Computed values

GdHI [No. 166] | HSE06 | computed energy gap 0.0 eV